Calculated properties

gas-phase dissociative attachment (e + RuF3(NH2) → NH2 + RuF3⁻) | CCSD(T)//ωB97X-D3(BJ) (remark: not checked against measurements; a ground state's spin is unsure) | thermochemical threshold energy at 0 K -0.62 eV
gas-phase dissociative attachment (e + NbO(OH)2 → OH + NbO(OH)⁻) | r²SCAN-D4//ωB97X-D3(BJ) (remark: not checked against measurements; a ground state's spin is unsure) | thermochemical threshold energy at 0 K 4.21 eV
electron-impact fragmentation of ScCl2Br gas into the cation ScClBr⁺ and the atomic anion Cl⁻ | B2GP-PLYP-D3(BJ)//ωB97X-D3(BJ) (remark: not checked against measurements) | thermochemical threshold energy at 0 K 8.76 eV
gas-phase ion-pair production with cation rearrangement (e⁻ + SnCl3(OSiH3) → SnCl3⁻ + SiH3O⁺ + e⁻) | PBE0-D3(BJ)//ωB97X-D3(BJ) (remark: not checked against measurements) | thermochemical threshold energy at 0 K 5.89 eV
electron-impact fragmentation of ReI4 gas into the cation ReI3⁺ and the atomic anion I⁻ | PBE0-D3(BJ)//ωB97X-D3(BJ) (remark: not checked against measurements) | thermochemical threshold energy at 0 K 6.87 eV
gas-phase ion-pair formation e⁻ + WCp2 → WCp⁺ + Cp⁻ + e⁻ | B2GP-PLYP-D3(BJ)//ωB97X-D3(BJ) (remark: not checked against measurements; a ground state's spin is unsure) | thermochemical threshold energy at 0 K 10.57 eV
electron-impact fragmentation of SbFBr2 gas into the cation SbFBr⁺ and the atomic anion Br⁻ | PBE0-D3(BJ)//ωB97X-D3(BJ) (remark: not checked against measurements) | thermochemical threshold energy at 0 K 8.00 eV
gas-phase ion-pair formation e⁻ + BH2(SiMe3) → BH(SiMe3)⁺ + H⁻ + e⁻ | r²SCAN-D4//ωB97X-D3(BJ) (remark: not checked against measurements) | thermochemical threshold energy at 0 K 10.44 eV
gas-phase ion-pair formation e⁻ + MoMeF5 → MoMeF4⁺ + F⁻ + e⁻ | r²SCAN-D4//ωB97X-D3(BJ) (remark: not checked against measurements; a ground state's spin is unsure) | thermochemical threshold energy at 0 K 9.32 eV
gas-phase dissociative ionization e⁻ + Hacnac → CH3C(O)CHC(CH3)NH⁺ (rearranged) + CH3 + 2 e⁻, parent molecule: 4-methylamino-3-penten-2-one | ωB97M-V//ωB97X-D3(BJ) | thermochemical threshold energy at 0 K 10.90 eV
gas-phase dissociative ionization e⁻ + Ir(MeCp)(C4H6) → Ir(MeCp)⁺ + 1,3-C4H6 + 2 e⁻, ligand: butadiene | PBE0-D3(BJ)//ωB97X-D3(BJ) (remark: not checked against measurements) | thermochemical threshold energy at 0 K 11.06 eV
gas-phase dissociative ionization e⁻ + GeHMeCl2 → GeMeCl2⁺ + H + 2 e⁻ | CCSD(T)//ωB97X-D3(BJ) (remark: not checked against measurements) | thermochemical threshold energy at 0 K 11.13 eV